{"compound": "otherwise H-saturated Ge(001)(2×1)", "system": "reaction C(CH3)3* → H* + CH2C(CH3)2(g) (β-hydride elimination; the group's β H atom goes to the Ge atom that bore the alkyl) at the two atoms of one dimer (Ge-C(CH3)3 and Ge-H), 2.56 nm² supercell", "method": "r²SCAN+rVV10", "change in the reaction energy on including ZPE, with the products fully separated [eV]": -0.17}
{"compound": "amorphous indium-zinc oxide (1:5 In:Zn)", "system": "In atom (neighbours O at 2.11, 2.12 and 2.18 Å; nearest metal Zn at 2.85 Å; 1.72 Å from the defect) with the most spin in its sphere at an O vacancy with one H 2.7 Å away (charge 0; as H on metal; the missing O was bonded to 1 In and 2 Zn; the metals nearest to the vacant site are In at 1.7 Å, Zn at 2.2 Å, Zn at 2.5 Å, Zn at 2.6 Å and Zn at 3.1 Å)", "method": "HSE06 on r²SCAN geometries", "remark": "a learned potential made the glass; this form is never the stable one in HSE06", "s-like net spin within the atom's PAW radius [electrons]": 0.165, "p-projected spin density integrated over the atomic PAW sphere [electrons]": 0.101, "d-projected spin population within the atomic PAW sphere [electrons]": 0.003}
{"compound": "C₂H₄ on clean Al(111)", "system": "non-dissociative adsorption, θ = 0.91 nm⁻²", "method": "vdW-DF2", "remark": "the same calculation in r2SCAN+rVV10 missed its lab check; the slab relaxes otherwise than in r2SCAN+rVV10", "Ead (negative values indicate attraction to the surface) [eV]": -0.18}
{"compound": "bare monoclinic ZrO2(-111)", "system": "O atom (bonded to C, and to Zr of the surface) of intact adsorbed EtCOOH, coverage 0.75 per nm²", "method": "r²SCAN ΔSCF on r²SCAN+rVV10 geometries", "remark": "its lab check passed, but had no case like this; at best metastable, as a reacted form is lower; a bond of the surface opens", "binding energy Eb of the oxygen 1s level with respect to the vacuum level of the surface without adsorbates (calibrated to one measured line) [eV]": 536.17, "XPS chemical shift of O 1s from the substrate component [eV]": 1.02, "initial-state contribution to the substrate-referenced oxygen 1s binding-energy shift [eV]": -0.01, "O 1s core-level shift from the substrate line (final-state part only) [eV]": 1.03}
{"compound": "amorphous TiO2", "system": "one N2 molecule", "method": "rev-vdW-DF2 on r²SCAN+rVV10 geometries", "remark": "not checked against measurements; a learned potential made the glass; in some cells the gas only turns or shifts at the saddle, or the barrier is only a lower bound for its path, or a lower path may be missing, or one of the path's saddles is unconfirmed, so the barrier may be too low", "overall permeation barrier along the optimal minimum-energy path (MEP) through the glass, referenced to the isolated gas species (5-cell median) [eV]": 3.92, "median Ea for diffusion (highest transition state on the easiest route through the glass vs. the most stable site, n = 5 cells) [eV]": 2.79}
{"compound": "amorphous gallium-zinc oxide (1:1 Ga:Zn)", "system": "O atom (bonded to 2 Ga and 2 Zn; 3.11 Å from the defect) at interstitial H (charge -1; as H on metal; nearest metals Zn at 1.7 Å, Zn at 1.7 Å, Ga at 3.1 Å, Ga at 3.2 Å and Ga at 3.4 Å)", "method": "HSE06 on r²SCAN geometries", "remark": "such values missed their lab check; a learned potential made the glass; usually not the lowest form at this charge", "C_Q(¹⁷O) [MHz]": 3.60}
{"compound": "Te-substituted rutile TiO₂ (4 Te_Ti per 8-f.u. cell)", "system": "disorder modeled by one unstressed quasirandom cell, P1 space group, ideal rutile frame with b ≥ a", "method": "r²SCAN+rVV10", "remark": "this method missed its lab check; functionals give different forms of the rutile cell; the cell is polar, so this may be a frozen ferroelectric's response; undoped rutile TiO2 comes out much too soft", "fractional soft-mode contribution to ε_ion along b": 0.13}
{"compound": "sinoite (Si₂N₂O)", "system": "N_O-Hᵢ, lowest-energy structure taken separately for each charge", "method": "HSEsol", "remark": "one charge would lose its carrier to a band; not checked against measurements", "(+/0) CTL above the VBM [eV]": -0.01, "pressure coefficient of the (+1/0) transition level relative to the valence band maximum [meV/GPa]": 11, "∂(E_CBM − ε(+1/0))/∂P [meV/GPa]": 48}
{"compound": "second transition state in the aqueous cleavage of the Si-Si bond of Si(OH)3-SiH2CH3 (a cluster model of carbon-doped silicon) by HF", "system": "3 further explicit waters, etchant at 1 mol/L, associative path; at this point: Si-Si breaks and 3 H transfers", "method": "B3LYP-D4/C-PCM", "distance between the central Si and the leaving Si [Å]": 3.378, "imaginary-mode frequency νi (magnitude) [cm⁻¹]": 111}
{"compound": "atomic P on the Mo/Si-terminated tetragonal MoSi2(110) surface", "system": "1.9 P atoms/nm², most stable site", "method": "BEEF-vdW on rescaled rev-vdW-DF2 geometries", "remark": "the same calculation in rev-vdW-DF2 missed its lab check on pure metals", "binding energy of P to the surface with respect to gaseous PH₃ minus 3/2 H₂ (negative when exothermic) [eV]": -1.71}
{"compound": "α-cristobalite SiO2(101) with 4.9 single silanols per nm²", "system": "surface O atom (bonded to Si, and to Co of the adsorbate; 0.3 Å below the adsorbate-free surface's top heavy atom) beside the adsorbed product of the step O-Co(C5H5)* + HCOOH → O-Co(O2CH)* + CpH (earlier: CoCp2 binds at O-H and loses Cp as CpH), coverage 0.61 per nm²", "method": "r²SCAN ΔSCF on r²SCAN+rVV10 geometries", "remark": "its lab check passed, but had no case like this; the product may have lower forms", "binding energy Eb of the oxygen 1s level with respect to the vacuum level of the surface without adsorbates (calibrated to one measured line) [eV]": 536.21, "XPS chemical shift of O 1s from the substrate component [eV]": -1.76, "initial-state contribution to the substrate-referenced oxygen 1s binding-energy shift [eV]": -1.22, "O 1s core-level shift from the substrate line (final-state part only) [eV]": -0.54}
{"compound": "amorphous gallium-zinc oxide (5:1 Ga:Zn)", "system": "O atom (neighbours Ga at 1.81 Å (which has 4 O), Zn at 1.95 Å (5 O), Zn at 2.06 Å (4 O); 2.44 Å from the defect) at an O vacancy with one H 2.9 Å away (charge -1; as H on metal; the missing O was bonded to 3 Ga; the metals nearest to the vacant site are Ga at 1.6 Å, Ga at 1.6 Å, Ga at 2.1 Å, Ga at 3.4 Å and Ga at 3.4 Å)", "method": "r²SCAN ΔSCF", "remark": "not checked against measurements; a learned potential made the glass; metals trap two of the electrons; without the cell's charged background, about 0.2 eV higher per unit of positive charge", "O 1s XPS binding energy shift vs. the mean over O atoms in the defect-free film [eV]": -0.41}
{"compound": "one N₂ molecule on free-standing graphene containing a divacancy with 4 N atoms substituted at its rim", "system": "TS geometry for crossing the membrane", "method": "r²SCAN+rVV10", "remark": "the gas bonds to the opening on its way, and may stay there; the molecule splits and forms again on the way", "aperture widening (avg. in-plane shift of nearest atoms away from guest) [Å]": -0.07, "maximum displacement of the membrane atoms [Å]": 0.33, "distortion energy of the sheet [eV]": 1.32, "total magnetization [μ_B]": 0.00}
{"compound": "AlN", "system": "Ca_Al-Ga_Al, charge +1, spin 1, about C1 symmetry, nucleus: Al with 4 N at 1.85 to 1.90 Å, 1.9 Å from the atom with the most spin", "method": "PBEsol on HSE06 geometries", "e²qQ/h of ²⁷Al [MHz]": 4.91, "spin density integrated over the atom's Voronoi cell [electrons]": -0.001}
{"compound": "amorphous TiSi2O6", "system": "one N2 molecule, at one cell's bottleneck, in a ring of 1 Ti, 7 Si and 8 O atoms, centred 1.7 Å from the nearest atom of the undisturbed glass, closest contact N to O 2.64 Å, at the transition state", "method": "r²SCAN+rVV10", "remark": "a learned potential made the glass", "highest harmonic frequency of the guest (host atoms fixed) [cm⁻¹]": 2490, "rigid-host harmonic frequency ω of guest mode 2 (in descending order of frequency) [cm⁻¹]": 280, "3rd highest harmonic frequency from the guest-only partial Hessian [cm⁻¹]": 230, "4th largest harmonic wavenumber of the guest species with the host immobilized [cm⁻¹]": 220, "5th largest harmonic wavenumber of the guest species with the host immobilized [cm⁻¹]": 180}
{"compound": "amorphous indium-zinc oxide (1:2 In:Zn)", "system": "H atom (neighbours Zn at 1.62 Å (which has 3 O), Zn at 1.94 Å (4 O); nearest O at 2.39 and 2.67 Å) at an O vacancy holding one H (charge -1; as H on metal; the missing O was bonded to 2 In and 2 Zn; nearest metals In at 1.9 Å, Zn at 2.1 Å, Zn at 2.1 Å, In at 2.2 Å and Zn at 3.5 Å)", "method": "LAK on r²SCAN geometries", "remark": "such values missed their lab check, which had only other elements; a learned potential made the glass; it may ionize in a larger cell; metals trap two of the electrons, and in HSE06 such forms are almost never as stable as charge +1", "²H quadrupole coupling constant C_Q [MHz]": 0.066, "EFG asymmetry parameter η": 0.03}